alpha-quartz silicon dioxide, hafnium at the silicon position (HfSi), charge 0, atom: Si with 4 O at 1.60 to 1.62 Å, 3.3 Å from the defect
functional: r2SCAN
ground-state partial charge on silicon from Bader analysis: 3.22 e
Bader charge difference Δq of Si (defective minus pristine crystal): -0.01 e

beta-silicon nitride, magnesium-carbon pair (MgSi–CN), charge -1, on the N site with 3 Si at 1.73 Å, atom: Si with 3 N at 1.73 to 1.76 Å and 1 C at 1.82 Å, 1.8 Å from the defect
functional: r2SCAN
ground-state partial charge on silicon from Bader analysis: 3.01 e
Bader charge difference Δq of Si (defective minus pristine crystal): -0.07 e